Simulation summary

| formula | symmetry | case | method | remark | result |
|---|---|---|---|---|---|
| CuZn2GaS4 | I-42m | neutral Zn vacancy, Zn-rich | r2SCAN | ends as Cu on Zn's site beside a vacancy of Cu | formation energy E_f 2.44 eV |
| Ti2AuAl3 | R-3m | 197Au Mössbauer spectrum | r2SCAN | - | quadrupolar splitting for Au 0.75 mm/s; principal EFG component V_zz at the Au site 7.03 ×10²¹ V/m²; Au quadrupolar asymmetry parameter η_Q 0.00 |
| La2Mg4NiAu | Amm2 | - | r2SCAN | - | principal EFG component V_zz at the Au site 33.4 ×10²¹ V/m²; Au quadrupolar asymmetry parameter η_Q 0.20 |
| Mg5VO6 | C2/m | - | r2SCAN + spin-orbit coupling | - | m_orb(V) for M ∥ [1 0 0.16] -0.022 μB; m_orb(V) for M ∥ [0.18 0 1] -0.022 μB |